Simulation summary

crystal & symmetry & functional & remark & result \\
\hline
P63/mcm Ti5Si3(0001) on P-3m1 SrZn2As2(0001) & - & r2SCAN+rVV10 & this method failed a lab check: work of separation & work of separation 2.86 J m-2 \\
PdPt2Si & Cmcm & r2SCAN & - & magnetic moment 0.00 Bohr magnetons per atom \\
Pb (111) coating on tetragonal zirconia-type ZrO2 (101) & - & r2SCAN+rVV10 & - & interfacial spacing d 2.83 Å \\
ZnC2O4 & P21/c & a fit to the RPA's screening (on r2SCAN's bands) & - & range-separation parameter of the model dielectric function 1.47 Å⁻¹ \\
TmAu (111) [Pm-3m]/SrS (100) [Fm-3m] Schottky contact & - & r2SCAN+rVV10 with HSE06 band edges & this method failed a lab check: a barrier's change between two metals on one substrate; 4f levels left out & n-SBH 0.245 eV; p-SBH 3.17 eV \\
AlSb gate electrode on a-Al2O3 & - & r2SCAN & a learned potential made the glass & work function of the separated electrode 4.19 eV; work per unit area to separate the interface without relaxation 1.52 J m-2 \\
film of LaAlO3 (110) [Pm-3m] on AlGaN2 (100) [Pmc21] [wurtzite (11-20)], coincidence cell 2 & - & r2SCAN+rVV10 with HSE06 band edges & - & valence band offset of LaAlO3 with respect to AlGaN2 -1.74 eV; conduction band offset of LaAlO3 with respect to AlGaN2 -1.26 eV \\
SnS/MoSe2 heterobilayer & - & r2SCAN+rVV10 with HSE06 band edges & this method failed a lab check: barrier for holes & valence band offset of MoSe2 with respect to SnS -0.444 eV \\
ZnGaAlO4 & Imma & r2SCAN & - & electronic part of the relative permittivity at the r²SCAN level 3.53 \\
film of RbErO2 (0001) [R-3m] on ZnRh2O4 (111) [Fd-3m] & - & r2SCAN+rVV10 with HSE06 band edges & 4f levels left out & valence band offset of RbErO2 with respect to ZnRh2O4 0.0335 eV; conduction band offset of RbErO2 with respect to ZnRh2O4 2.19 eV \\
1L-PtSe2/TaC (100) & - & r2SCAN+rVV10 & - & energy per unit area to separate the interface into unrelaxed slabs 1.17 J m-2; height of the monolayer above the substrate surface 2.73 Å; work function Φ of the contact 3.65 eV; sheet-induced vacuum level shift 1.01 eV \\
Mo(110) on CaWO4(001) (scheelite structure) & - & r2SCAN+rVV10 & this method failed a lab check: a work of adhesion's change between two substrates & work of separation 1.51 J m-2; W_ad (capped at 2γ_metal) 1.51 J m-2; contact angle (CA) 123 degrees \\
film of Cu2CdSiTe4 (001) [I-42m] on InP (100) [F-43m], coincidence cell 2 & - & r2SCAN+rVV10 with HSE06 band edges & - & valence band offset of Cu2CdSiTe4 with respect to InP -0.231 eV; conduction band offset of Cu2CdSiTe4 with respect to InP -0.473 eV \\
Ta (110) [Im-3m]/BiInO3 (100) [Pna21] Schottky contact & - & r2SCAN+rVV10 with HSE06 band edges & this method failed a lab check: a barrier's change between two metals on one substrate & n-SBH 2.04 eV; p-SBH 1.80 eV \\
film of Sr4As2O (001) [I4/mmm] on InSe (0001) [R3m] & - & r2SCAN+rVV10 with HSE06 band edges & - & valence band offset of Sr4As2O with respect to InSe 0.992 eV; conduction band offset of Sr4As2O with respect to InSe 1.62 eV \\
film of AgGaS2 (101) [I-42d] on InP (100) [F-43m] & - & r2SCAN+rVV10 with HSE06 band edges & - & valence band offset of AgGaS2 with respect to InP -0.163 eV; conduction band offset of AgGaS2 with respect to InP 0.726 eV \\